DFT (PBEsol) run on Sc3In2AlN6 in P2/m finished: B_0 = 203 GPa
HSE06 hybrid DFT run on Ta3W2Mo in Cmmm, V_W^{0} (site 3 of 3), 36-atom simulation cell, with respect to the elemental phases (remark: doubtful: it includes the strain energy of another functional's geometry) finished: defect formation energy = 3.47 eV
HSE06 hybrid DFT run on lanthanum stannate in Fd-3m, Ca_La, 1 in every 8 substituted (remark: doubtful) finished: total spin moment per cell = 1 Bohr magnetons
PET-MAD-S 1.6 (machine-learned potential) run on Y2Sc4AsS5 in P1 finished: formation energy per atom = -2.10 eV per atom
DFT (PBEsol) run on PoSe3 in Im-3m (remark: doubtful) finished: ΔE_mix vs. Pm-3m Po and Pm-3m Se = 18.03 meV per atom
r²SCAN+rVV10+SOC run on RhPt4 in R-3m (remark: doubtful: it includes the strain energy of another functional's geometry) finished: formation energy per atom = 0.00 eV per atom
HSE06 hybrid DFT run on Ti3Pd4In2 in P-3m1, (10-10) surface, 11.5 Å film (remark: doubtful: it includes the strain energy of another functional's geometry) finished: surface energy = 1.56 J m⁻²
r²SCAN+D3(BJ) run on W3MoS3Se5 in P3m1, V_S^{0} (site 3 of 3), 36-atom simulation cell, with respect to the elemental phases finished: defect formation energy = 3.82 eV
DFT-LDA run on KHgSe, film, in (001) orientation,, ca. 7 Å thick, in the ordered crystal's own setting, outermost K sites occupied by Cs finished: conduction band minimum below the vacuum level = 1.70 eV
r²SCAN+rVV10 run on Pb2SeO4F2 in C2/c, N_O (site 1 of 2), 1 in every 16 substituted finished: total spin moment per cell = 1 Bohr magnetons, maximum atom-resolved spin moment = 0.654 Bohr magnetons
HSE06 hybrid DFT run on Mg2Au4AgAl in R-3m, (11-20) surface, 4.5 Å film finished: vacuum work function = 4.26 eV
PET-MAD-S 1.6 (machine-learned potential) run on Au3Ag2Sn3 in P63/mcm finished: average volume per atom = 21.7 Å3/atom
r2SCAN meta-GGA run on CaRuAsF(100) surface in P4/nmm, 6.0 Å slab finished: vacuum work function = 3.85 eV
rev-vdW-DF2 run on HfZrSn2S8 in P2/m finished: reflectance R at λ = 589 nm = 35.25 %, n(589 nm) = 3.345, absorption index k at 589 nm = 1.336, n(193 nm) = 2.112, absorption index k at 193 nm = 2.478
PET-OMAD-S (machine-learned potential) run on Y2PtAg in P4/mmm finished: G_H = 33.61 GPa, VRH Young's modulus = 89.37 GPa, C11 = 128.1 GPa, C12 = 72.05 GPa, C13 = 67.82 GPa, C33 = 116.3 GPa
r2SCAN meta-GGA run on ZrCu4Al in F-43m finished: unit cell dimension a = 6.914 angstrom
WC run on Ba3LaO4 in P-1 finished: DOS near E_F (about ±0.4 eV) = 0.222 states/eV per atom
PET-OMat-S (machine-learned potential) run on VMn2Ga(110) surface in Fm-3m, 4.1 Å slab finished: surface energy = 1.87 J m⁻²
r2SCAN meta-GGA run on Sr2Cu3S2O3 in Imm2 finished: calculated band gap E_g = 0.00 eV
HSE06 hybrid DFT run on Sc2S3 in Fddd, C substituting for S (site 1 of 2), 1 in 24 finished: calculated largest energy gap near the Fermi level = 1.820 eV, calculated electronic gap between occupied and empty levels = 1.820 eV; vs experiment: undoped Sc2S3 (Fddd): band gap = 2.8 eV
DFT (PBEsol) run on Y3Sc2GaN6 in Cm, neutral Sc-on-Y antisite (site 3 of 3), 36-atom cell, from the pure elements finished: defect formation energy = -0.35 eV
mBEEF run on LiFeO3 in R-3, Mn substituting for Fe, 1 in 8 (remark: doubtful: it includes the strain energy of another functional's geometry) finished: substitution energy E_sub = -0.98 eV
DFT (PBEsol) run on Ni4Zn, film, in (110) orientation,, ~12 Å thick ({210} of the parent cubic lattice), outermost Ni replaced by Pt finished: net spin moment = 0.29 μB per atom
r²SCAN+rVV10 run on Fe4Co in P-3m1, Ni_Fe (site 3 of 4), 12.5% Ni substitution finished: DOS near E_F (about ±0.4 eV) = 0.982 states/eV per atom, near-E_F spin polarization = -73.38 %, total spin moment per cell = 23.86 Bohr magnetons, maximum atom-resolved spin moment = 2.828 Bohr magnetons